crystal	case	functional	remark	result
bare TiN(100) surface	F atom (bonded to Ti of the surface; one of 4 alike) of reacted SF6 (split into F2S (with no bond to the surface) and 4 × F (on Ti)), adsorbate coverage of 0.86 per nm²	r2SCAN+rVV10	other products may be lower	F–Ti bond length to the surface 1.79 Å; Δz above the uppermost heavy atom of the adsorbate-free surface 1.9 Å
CCC* + C* formation from the star isomer of C4* on the Si-terminated (111) surface of CoSi₂	star-C4: three bare carbon atoms around a fourth	r2SCAN+rVV10//rev-vdW-DF2	the same calculation in rev-vdW-DF2 missed its lab check; the surface itself rearranges	forward activation barrier from the adsorbed reactant 1.40 eV
unmodified (1̄11) face of monoclinic-phase ZrO₂	etch step *OH + *OH → *O + H2O(g) (H2O forming from OH and a neighbouring OH; once the site has reacted with 2 HBr), A = 1.33 nm² per surface cell	ωB97M-V//r2SCAN+rVV10	not checked against measurements; the initial surface may have a lower form	reaction energy with the separated products as the final state 2.64 eV; reaction energy with the adsorbed products as the final state 0.82 eV
a-In-Zn-O (cation ratio In:Zn = 1:1)	O atom (of a hydroxyl; neighbours In at 2.12 Å (which has 5 O), In at 2.18 Å (5 O); H at 0.978 Å; 0.98 Å from the defect) at an O vacancy holding two H (charge +2; as one H on metal and a hydroxyl; the missing O was bonded to 3 In and 1 Zn; nearest metals Zn at 1.9 Å, In at 2.2 Å, In at 2.2 Å, In at 2.7 Å and Zn at 3.3 Å)	r2SCAN	not checked against measurements; a learned potential made the glass; the structure isn't a minimum in HSE06; without the cell's charged background, about 0.2 eV higher per unit of positive charge; with the core hole its sign may differ	O 1s BE shift (initial state only) vs. mean O BE of the defect-free film 0.64 eV; initial-state ΔBE(O 1s) vs. the same atom without the defect 1.17 eV
the reaction Mo((CH3)3CN)2(N(CH3)2)2(NH)* → Mo((CH3)3CN)2(N(CH3)2)2* + NH* on Mo/N-terminated β-Mo2N(001)	-	harmonic transition-state theory on optB88-vdW//rev-vdW-DF2	the same calculation in rev-vdW-DF2 missed its lab check on barriers	log₁₀ of the forward rate constant kf (s⁻¹) at 200 °C 7.6; log₁₀ of the forward rate constant kf (s⁻¹) at 300 °C 8.6; log₁₀ of the forward rate constant kf (s⁻¹) at 400 °C 9.3; log10 of the reverse rate coefficient in s⁻¹ per surface site at 300 °C, for unit coverages of the reacting species -3.3
TS for the homogeneous vapor-phase exchange of ligands that converts ScCl₃ and SiH₂Cl₂ into ScHCl₂ and SiHCl₃	elementary reaction 1 of 2 in the spin-singlet route	ωB97X-D3(BJ)	-	distance between the Si and Cl atoms that become bonded in the reaction 2.32 Å; Mayer bond order of the Si–Cl bond formed in the reaction 0.69
SiHBr⁻(g) → SiBr(g) + H⁻(g)	-	ωB97M-V//ωB97X-D3(BJ)	not checked against measurements	D(0 K) 3.55 eV
gas-phase reaction TaCl4Br → TaCl3Br + Cl	-	PBE0-D3(BJ)	-	Ta-Cl bond length to the leaving ligand in the reactant 2.313 Å; total Wiberg-Mayer bond order to the leaving ligand 0.96; relaxed force constant of the bond that breaks 226 N/m; atoms-in-molecules (AIM) charge on the leaving ligand in the reactant -0.55 e; electronic dissociation energy to frozen fragments 433 kJ mol⁻¹
amorphous InGaZnO₄ with a low mass density of 5.24 g cm⁻³	O atom (bonded to 2 Ga and 1 Zn; 2.83 Å from the defect) at an O vacancy holding one H (charge +1; as H on metal; the missing O was bonded to 1 Ga and 2 Zn; nearest metals Ga at 1.9 Å, Zn at 2.1 Å, Zn at 2.2 Å, Zn at 3.0 Å and Ga at 3.0 Å)	r2SCAN	not checked against measurements; a learned potential made the glass; includes a lasting rearrangement of the glass; without the cell's charged background, about 0.2 eV higher per unit of positive charge; with the core hole its sign may differ	O 1s BE shift (initial state only) vs. mean O BE of the defect-free film 0.50 eV; initial-state ΔBE(O 1s) vs. the same atom without the defect 0.17 eV
gas-phase dissociative electron attachment e⁻ + Ru(chd)(CO)3 → Ru(chd)(CO)2⁻ + CO	chd: 1,3-cyclohexadiene	r2SCAN-D4//ωB97X-D3(BJ)	not checked against measurements	thermochemical reaction threshold ΔE(0 K) 0.52 eV
gaseous Ru(PMe3)	name: (trimethylphosphine)ruthenium	ωB97X-D3(BJ)	-	energy of zero-point vibrations 3.135 eV
bare Cu₂O(111) surface	ordered monolayer of the carboxylic acid C12H22O2 (R-COOH → RCOO* + H*, R = undec-10-enyl, H* on a surface anion), Γ = 4.84 molecules nm⁻², 3/cell	rev-vdW-DF2	not checked against measurements; a non-stoichiometric surface may be more stable; not every molecule is bonded to the surface; protons moved, so the layer isn't quite the equation's product; includes a rearrangement of the surface	ΔE_rxn per molecule (vs uncoated surface + gas, negative if favourable) -2.06 eV; area-normalized reaction energy with respect to the uncoated substrate and the vapor (negative values favorable) -10.0 eV/nm²
low quartz (SiO₂)	Pt at an interstitial site (Ptᵢ), charge -1, spin 1/2, about C1 symmetry, nucleus: Pt with 1 Si at 2.20 Å and 2 O at 2.34 to 2.35 Å, part of the defect and with the most spin	HSE06	this charge is never the stable one	N↑ − N↓ in the atom's Voronoi cell 0.540 electrons; Ns↑ − Ns↓ in the atom's PAW sphere 0.129 electrons; PAW-sphere p spin population of the atom 0.005 electrons; d-orbital spin population in the atom's PAW sphere 0.247 electrons
gas-phase dissociative ionization e⁻ + Rh(dmae) → Rh + dmae⁺ (rearranged) + 2 e⁻	dmae: 2-dimethylaminoethoxo	ωB97M-V//ωB97X-D3(BJ)	not checked against measurements; a ground state's spin is unsure; spin-contaminated; an atom's spin-orbit lowering may be too small	thermochemical reaction threshold ΔE(0 K) 8.25 eV
SiClI₂* ⟶ SiClI* + I* at the Si-terminated (011) facet of RhSi (MnP structure type, lattice constants b < a < c)	-	harmonic transition-state theory on r2SCAN+rVV10//rev-vdW-DF2	the same calculation in rev-vdW-DF2 missed its lab check on barriers; no saddle, as the path falls straight to the products; a reactant or product has no intact minimum	log10 of the reverse rate coefficient in s⁻¹ per surface site at 300 °C, for unit coverages of the reacting species 7.2
regular In-O bonding site near the all-amorphous interface of Al₂O₃ on InGaZn₄O₇	2.0 Å into the amorphous InGaZn4O7 from interface 2, total charge 0, reaction: In-O + H2O → In-OH + H-O	r2SCAN + transition-state theory with a kT/h prefactor	one path at one site in one model; more than one step, with one saddle converged; not checked against measurements	log₁₀ of the forward reaction rate (s⁻¹) including zero-point energy at 125 °C 4.8; log₁₀ of the forward reaction rate (s⁻¹) including zero-point energy at 400 °C 8.3; zero-point-corrected log10 of the reverse reaction rate in s⁻¹ at 125 °C 7.0; zero-point-corrected log10 of the reverse reaction rate in s⁻¹ at 400 °C 9.6
the gas-phase reaction SnH3(NEtMe) → SnH2(NEtMe) + H	-	ωB97M-V//PBE0-D3(BJ)	-	bond-breaking enthalpy at 298 K 298.1 kJ mol⁻¹; ΔG (298 K, 1 bar) 264 kJ mol⁻¹; ΔG (500 K, 1 bar) 240 kJ mol⁻¹; ΔG (700 K, 1 bar) 215 kJ mol⁻¹
Ru(cyclo[C(CH₂CH₂)CHCHCHCHCH])(CH₂CHCHCH₂) on Ru(101̄5)	-	rev-vdW-DF2	this method missed its lab check; a bond is so stretched that an adsorbate may be little more than its pieces; some starts fell apart, so it may be short-lived	formation energy relative to Ru(s), CH₄(g) and H₂(g) 7.82 eV
Ge-substituted wurtzite Al₀.₇₅Sc₀.₂₅N (cation-site fraction 6.25%) with compensating cation vacancies (cation-site fraction 2.08%)	zero external stress, single Al₃₂Sc₁₂Ge₃N₄₈ SQS cell, concerted ferroelectric switching via layered hexagonal geometry	r2SCAN	not checked against measurements	switching barrier Eb 148.7 meV per formula unit; energy of the switched state referenced to the as-built state, dopants staying on the same sites 5.0 meV per formula unit; spontaneous polarisation along c, taken as half the switched charge 116.4 μC/cm²
TiO₂ in the anatase structure with Ti-site substitution of 1 Zr per 8 f.u.	equilibrium P4̄2m lattice, parent anatase cell axes ordered so that a ≤ b	PBEsol	the same calculation in PBEsol on the r2SCAN+rVV10 structure missed its lab check	electronic dielectric constant along a 6.55; ε∞ (E ∥ b) 6.55; cc component of the high-frequency dielectric tensor ε∞ 5.94
gaseous TeH(iPr)	name: hydrido(isopropyl)tellurium	binary-encounter-Bethe (BEB) theory on Hartree-Fock orbitals with an ωB97M-V threshold	not checked against measurements	total electron ionization cross section at 10 eV 0.684 Å²; total electron ionization cross section at 12 eV 1.59 Å²; total electron ionization cross section at 15 eV 3.23 Å²; total electron ionization cross section at 20 eV 6.31 Å²; total electron ionization cross section at 30 eV 10.5 Å²; total electron ionization cross section at 50 eV 13.4 Å²
hydrogenated amorphous silicon carbide (SiC:H) with 42% H (modelled as Si40C44H60)	one CH4 molecule	transition-state theory on rev-vdW-DF2 on r2SCAN+rVV10 geometries	not checked against measurements; the glass is a bond-switching model; uncertain by an order of magnitude or more; a real film may be far more permeable; in some cells a lower path may be missing	5-cell median of log₁₀ permeability at 25 °C in the dilute limit, with permeability in mol·m/(m²·s·Pa) -60.3; 5-cell median of log₁₀ permeability at 200 °C in the dilute limit, with permeability in mol·m/(m²·s·Pa) -43.7; 5-cell median of log₁₀ permeability at 400 °C in the dilute limit, with permeability in mol·m/(m²·s·Pa) -35.3
holes self-trapped as a peroxide in the +2 charge state in amorphous gallium zinc oxide (Ga:Zn atomic ratio 5:1)	on atoms within a few Å of an O site at the top of the valence band, originally bonded to Ga at 1.86 Å, Zn at 1.96 Å, Zn at 1.97 Å, Ga at 2.14 Å	HSE06 (relaxed in HSE06)	a learned potential made the glass; not checked against measurements, and a related check on crystals missed; one site in one model	effective correlation energy U_eff -0.25 eV
cubic Sc₂O₃	H at an interstitial site (Hᵢ), charge -1, atom: Sc with 6 O at 2.03 to 2.13 Å, 4.1 Å from the defect	PBEsol ΔSCF on r2SCAN geometries	such values missed their lab check, which had only other elements	Sc 2p core-level shift relative to the same site in the perfect crystal -0.34 eV; Sc 2p core-level binding energy shift relative to the average over Sc sites in the perfect crystal -0.27 eV